Simulation summary

SiH4 adsorbed on Mo(110) precovered with 10.7 O per nm², 1.12 nm² cell by RPBE//rev-vdW-DF2 (remark: the same calculation in rev-vdW-DF2 missed its lab check on clean surfaces; an adsorbed state may be short-lived; it may split as it lands; the layer has a lower arrangement that the search missed; it binds differently on the clean surface) -> adsorption energy difference from the bare surface (positive if weaker) 1.72 eV
pristine Ta(110), S atom (in C2H5S; bonded to C, and to 4 Ta of the surface) of reacted EtSH (split into C2H5S (on Ta) and H (on Ta)), adsorption density 0.81 nm⁻² by PBEsol ΔSCF on r2SCAN+rVV10 geometries (remark: its lab check passed, but had no case like this; other products may be lower) -> BE(S 2p3/2) relative to the Fermi edge with single-line experimental calibration 163.14 eV
amorphous InGaZnO4 of low density (4.75 g/cm³), O atom (bonded to 1 In, 2 Ga and 1 Zn; 3.84 Å from the defect) at interstitial H (charge -1; as a hydroxyl; nearest metals Ga at 2.5 Å, Zn at 2.7 Å, In at 2.8 Å, In at 3.1 Å and In at 3.1 Å) by LAK on r2SCAN geometries (remark: such values missed their lab check; a learned potential made the glass; metals trap two of the electrons, and in HSE06 such forms are almost never as stable as charge +1; includes a lasting rearrangement of the glass) -> ¹⁷O quadrupolar coupling constant C_Q -3.25 MHz
cubic Si (Fd3̄m), interstitial ruthenium atom at a pure-edge Lomer dislocation, Burgers vector 1/2⟨110⟩, line along ⟨110⟩, glide plane (001), core structure: 5/7 ring, one defect per 15.4 Å of line by r2SCAN (remark: the crystal between the cell's cores is strongly sheared) -> nearest-neighbor distance of Ru at the dislocation core, charge state 0 2.28 Å, net atomic charge of Ru at the dislocation core from Löwdin population analysis, charge state 0 0.13 e, distance from the dislocation core center to the most stable site, q = 0 4.3 Å, excess Voronoi volume of its most stable site in the clean dislocation core, for charge state 0 -3.1 %
hcp Co, interstitial hydrogen diffusion, path: the lowest for long-range travel by RPBE (remark: a rival form or path lies close; this method missed its lab check) -> lowest principal value of the migration dipole tensor, P_saddle − ⟨P_ground⟩ with the ground state averaged over its orientations (positive when it dilates the lattice) -0.3 eV, second-largest eigenvalue of the migration dipole tensor P_sad − ⟨P_gs⟩, ground state averaged over its orientations, positive sign for dilation 2.0 eV, highest principal value of the activation elastic dipole tensor (saddle point minus orientation-averaged ground state, positive for expansion) 2.7 eV
LaPd2Si2 (I4/mmm), (110) top surface, current in that plane and perpendicular to [1-11], single crystal with fully diffuse surfaces by r2SCAN + a Boltzmann size-effect model (remark: not checked against measurements; its bulk resistivity comes from a calculation that missed its lab check) -> ρ(295 K) of a square wire, w = h = 5 nm 50.6 μΩ-cm, ρ(295 K) of a square wire, w = h = 10 nm 35.5 μΩ-cm, ρ(295 K) of a square wire, w = h = 20 nm 28.0 μΩ-cm
4H-SiC(0001), with one H on each top Si atom, surface Si atom (bonded to H and 2 C, and to O of the adsorbate; 0.3 Å above the adsorbate-free surface's top heavy atom) beside adsorbed atomic O, coverage 1.02 per nm² by HSE06 ΔSCF on r2SCAN+rVV10 geometries (remark: at best metastable, as a reacted form is lower; a bond of the surface opens) -> Si 2p3/2 BE (vs. E_vac of the adsorbate-free surface, one-point calibration to experiment) 105.70 eV, Si 2p3/2 BE shift from the substrate signal 0.06 eV
hydroxylated rutile SnO₂(110) with 4.7 terminal OH and 4.7 μ-OH per nm², reaction O-H* + HfCl4 → O-HfCl3* + HCl (first ligand exchange), surface supercell of 1.29 nm² by HSE06-D3(BJ)//r2SCAN+rVV10 (remark: not checked against measurements; a more strongly bound state lies off this path; sensitive to the slab's thickness) -> adsorption energy prior to reaction, negative for binding -1.96 eV